According to r2SCAN+rVV10//rev-vdW-DF2, the reaction Ni(Me-amd)2(g) + 2 Al(C2H5)3(g) → Ni(s) + 2 Al(Me-amd)(C2H5)2(g) + C2H4(g) + C2H6(g) (Me-amd: N,N'-dimethylacetamidinate) (remark: this method missed its lab check, putting depositions too far uphill) has an electronic reaction energy of -4.01 eV, a reaction free energy with each gas at 1 bar (200 °C) of -4.55 eV, a reaction free energy with each gas at 1 bar (300 °C) of -4.67 eV and a reaction free energy with each gas at 1 bar (400 °C) of -4.78 eV.
At the CCSD(T)//PBE0-D3(BJ) level, the gas-phase reaction WHBr4 → WBr3 + HBr (remark: not checked against measurements; the program warned about an electronic state; the products need a change of spin) shows an activation enthalpy at 298 K (one step) of 194.7 kJ/mol.